Calculated properties

formula	symmetry	theory	result
BaAu2SiS2Se2	P2_12_12, orthorhombic	DFT (r2SCAN)	formation energy from the elements -0.94 eV atom⁻¹
Ti2Ni2CuAl5	P4/mbm	DFT (PBEsol)	C33 219.0 GPa; C44 93.19 GPa; VRH Poisson's ratio 0.280; polycrystalline longitudinal elastic wave velocity vl 6.864 km/s; polycrystalline transverse sound velocity 3.795 km/s; θD^el 521.3 K